Simulation summary

When Ti6FeP2 (space group P-62m) is calculated with DFT-r2SCAN, the net spin moment is 0.00 μ_B/atom. We ran DFT-r2SCAN on Y3Mn2Co7 (space group R-3m) and found that its net spin moment is 1.28 μ_B/atom. When tetragonal Ce₂NiGa₁₀ (space group #139) is calculated with DFT-r2SCAN, the net spin moment is 0.00 μ_B/atom. When orthorhombic CaCuO₂ (space group #63) is calculated with DFT-r2SCAN, the net spin moment is 0.00 μ_B/atom. When trigonal KGaUCl₆ (space group #163) is calculated with r2SCAN+U, the net spin moment is 0.22 μ_B/atom. When monoclinic CeNi₂F₈ (space group #12) is calculated with r2SCAN+U, the net spin moment is 0.00 μ_B/atom. When tetragonal MnPdAu₂ (space group #123) is calculated with DFT-r2SCAN, the net spin moment is 0.00 μ_B/atom. When orthorhombic Hf₃CoN (space group #63) is calculated with DFT-r2SCAN, the net spin moment is 0.14 μ_B/atom.